First-principles data

F on O's site in VO(AsO4) (Pnma) was studied in the study of a defect in HSE06 (on r²SCAN's structures), where its dopant donor ionisation energy from the conduction-band edge calculated with HSE06 equals 2.01 eV and its deepest defect level from the nearest band edge (HSE06) equals 1.57 eV.
Within the study of a defect in HSE06 (on r²SCAN's structures), F_O in DyYGaAlO6 (No. 2) (remark: 4f levels left out) is found to have a dopant donor ionisation energy from the conduction-band edge calculated with HSE06 of 1.19 eV, a HSE06 defect acceptor level above the VBM of 5.68 eV and a deepest defect level from the nearest band edge (HSE06) of 1.19 eV.
Within the study of a defect in HSE06 (on r²SCAN+rVV10's structures), Cd_Ag in AgSc(CO3)2 (No. 148) is found to have a dopant donor ionisation energy from the conduction-band edge calculated with HSE06 of 0.68 eV, a HSE06 defect acceptor level above the VBM of 4.25 eV and a deepest defect level from the nearest band edge (HSE06) of 0.68 eV.
Within the study of a defect in HSE06 (with r²SCAN's lattice and size correction), F_O in zircon (ZrSiO4) is found to have a dopant donor ionisation energy from the conduction-band edge calculated with HSE06 of 1.03 eV, a HSE06 defect acceptor level above the VBM of 5.41 eV and a deepest defect level from the nearest band edge (HSE06) of 1.03 eV.
Within the study of a defect in HSE06 (with r²SCAN+rVV10's lattice and size correction), Ba on Cs's site in Cs2MgTiO4 (Pca21) is found to have a dopant donor ionisation energy from the conduction-band edge calculated with HSE06 of 0.66 eV and a deepest defect level from the nearest band edge (HSE06) of 0.66 eV.
Within the study of a defect in HSE06 (with r²SCAN's lattice and size correction), Al_Be in Be2GeSiN4 (No. 7) is found to have a dopant donor ionisation energy from the conduction-band edge calculated with HSE06 of 1.21 eV, a HSE06 defect acceptor level above the VBM of 4.88 eV and a deepest defect level from the nearest band edge (HSE06) of 1.21 eV.
Within the study of a defect in HSE06 (on r²SCAN's structures), F_O in layered α-lithium aluminate is found to have a dopant donor ionisation energy from the conduction-band edge calculated with HSE06 of 1.65 eV, a HSE06 defect acceptor level above the VBM of 6.77 eV and a deepest defect level from the nearest band edge (HSE06) of 1.65 eV.
Mg_Li in Li2HgSn2F12 (No. 148) was studied in a hydrogen-like model (on r²SCAN+rVV10's band mass) (remark: a hydrogen-like estimate), where its dopant donor ionisation energy from the conduction-band edge calculated with HSE06 equals 0.15 eV and its deepest defect level from the nearest band edge (HSE06) equals 0.15 eV.